We ran RPBE-D3(0) on r2SCAN+rVV10 geometries on one N2 molecule on free-standing graphene with an N_4V_2 defect (a divacancy whose 4 rim atoms are N) (remark: r2SCAN+rVV10 missed its lab check on the few such cases measured; one such state, which may not be the lowest) and found that its dissociative chemisorption energy with respect to the gas-phase reference is 4.88 eV.